## CuAu-I ordered InGaAs2 in P-4m2, Pd on Ga's site, In and Ga in alternate (001) planes (the real alloy is mostly random), charge -1, atom: As with 1 Ga at 2.42 Å, 1 Pd at 2.47 Å and 2 In at 2.62 Å, 2.5 Å from the defect
r2SCAN results
ground-state Bader charge of As: -0.52 e
Δq$_{Bader}$(As) relative to the pristine bulk: 0.17 e